Computed values

(100)-oriented Ag2Au surface [Immm, no. 71], thickness t = 5.7 Å by r2SCAN+SOC (remark: doubtful: it includes the strain energy of another functional's geometry) -> surface energy γ 1.11 J/m^2
(010)-oriented Al2As4In3Sb surface [Imm2, no. 44], thickness t = 6.4 Å by PET-OMAD-S (machine-learned potential) -> surface energy γ 0.61 J/m^2
Ba2HgAsBi [Cmc21], (100) surface, 4.8 Å film by DFT (PBEsol) -> surface energy γ 0.57 J/m^2
Sr8N4O [F-43m], (001) surface, 16.2 Å film by DFT-LDA (remark: doubtful: it includes the strain energy of another functional's geometry) -> surface energy γ 0.52 J/m^2
Cs2CaCd2S4 [C2/m], (010) surface, 4.2 Å film by MS1 (remark: doubtful: it includes the strain energy of another functional's geometry) -> surface energy γ 0.43 J/m^2
(100)-oriented Ba2BiHgSb surface [Cmc21, no. 36], thickness t = 7.4 Å by DFT (PBEsol) -> surface energy γ 0.62 J/m^2
(101)-oriented LaPd4Sn2 surface [I4/mcm, no. 140], thickness t = 8.8 Å by PET-OMat-S (machine-learned potential) -> surface energy γ 1.01 J/m^2
(100)-oriented AsSe3Tl surface [P21, no. 4], thickness t = 14.3 Å by HISS (remark: doubtful: it includes the strain energy of another functional's geometry) -> surface energy γ 0.31 J/m^2
Sr5S4Se [C2/m], (100) surface, 6.1 Å film by TM (remark: doubtful: it includes the strain energy of another functional's geometry) -> surface energy γ 1.30 J/m^2
TaMo7 [R-3m], (10-10) surface, 6.4 Å film by EAM (force field) -> surface energy γ 2.55 J/m^2
(100)-oriented Ag2Co3Cu2 surface [I4mm, no. 107], thickness t = 4.0 Å by DFT (PBEsol) -> surface energy γ 1.87 J/m^2
BaCu2Se2 [Pnma], (001) surface, 5.3 Å film by PET-OMAD-S (machine-learned potential) -> surface energy γ 0.59 J/m^2